DFT (PBE) run on Cd2HgSe3 (P3m1) (remark: doubtful) finished: c44 = 11.55 GPa, Voigt-Reuss-Hill Poisson ratio ν_VRH = 0.366, isotropic aggregate VP = 3.185 km/s, transverse acoustic velocity vT in polycrystalline form = 1.462 km/s, Debye temperature derived from elastic moduli = 157.9 K
PET-OMat-S (machine-learned potential) run on Al2CuIr (P4/mmm, No. 123) finished: c44 = 99.77 GPa
DFT (PBEsol) run on BiRuY (F-43m, No. 216) finished: c44 = 29.62 GPa, Voigt-Reuss-Hill Poisson ratio ν_VRH = 0.339, isotropic aggregate VP = 4.004 km/s, transverse acoustic velocity vT in polycrystalline form = 1.978 km/s, Debye temperature derived from elastic moduli = 230.2 K
Stillinger-Weber (force field) run on Cd5S3Se2 (I-4m2, No. 119) finished: c44 = 41.67 GPa, Voigt-Reuss-Hill Poisson ratio ν_VRH = 0.237, isotropic aggregate VP = 4.529 km/s, transverse acoustic velocity vT in polycrystalline form = 2.659 km/s, Debye temperature derived from elastic moduli = 296.4 K
PET-OMat-S+D3(BJ) (machine-learned potential) run on In2SeS (P-6m2, No. 187) finished: c44 = 10.40 GPa, Voigt-Reuss-Hill Poisson ratio ν_VRH = 0.278
CHGNet 0.3.0 (machine-learned potential) run on La2O3 (P-3m1, No. 164), same cell size and shape as Gd2O3 finished: c44 = 63.85 GPa, Voigt-Reuss-Hill Poisson ratio ν_VRH = 0.391, isotropic aggregate VP = 5.840 km/s, transverse acoustic velocity vT in polycrystalline form = 2.476 km/s, Debye temperature derived from elastic moduli = 341.7 K; vs observed: unstrained La2O3 (P-3m1): Debye temperature 433 K
EAM (force field) run on Ni2PtPd (R-3m, No. 166) finished: c44 = 50.37 GPa, Voigt-Reuss-Hill Poisson ratio ν_VRH = 0.357, isotropic aggregate VP = 4.324 km/s, transverse acoustic velocity vT in polycrystalline form = 2.036 km/s, Debye temperature derived from elastic moduli = 291.1 K
MACE-MPA-0 (machine-learned potential) run on Pb2SnTiO6 (P4/mmm) finished: c44 = 80.19 GPa
WC run on AlGaSb2 (P3m1, No. 156) finished: c44 = 23.50 GPa, Voigt-Reuss-Hill Poisson ratio ν_VRH = 0.267, theoretical Vickers hardness (Hv, empirical model) = 4.405 GPa, isotropic aggregate VP = 4.367 km/s, transverse acoustic velocity vT in polycrystalline form = 2.464 km/s, Debye temperature derived from elastic moduli = 264.4 K; vs observed: Al0.5Ga0.5Sb (alloy, F-43m): Knoop hardness 335 kgf/mm², or 3.29 GPa (polycrystal)
PET-OMAD-S+D3(BJ) (machine-learned potential) run on GaInP2 (P-4m2, No. 115), same cell size and shape as InGaAs2 finished: c44 = 41.72 GPa, Voigt-Reuss-Hill Poisson ratio ν_VRH = 0.198, isotropic aggregate VP = 4.633 km/s, transverse acoustic velocity vT in polycrystalline form = 2.844 km/s, Debye temperature derived from elastic moduli = 321.3 K
PET-OMat-S (machine-learned potential) run on TiSiC2 (P63mc, No. 186) finished: c44 = 57.64 GPa
PET-MAD-S 1.6 (machine-learned potential) run on MoWO6 (P4/mmm, No. 123) finished: c44 = 62.96 GPa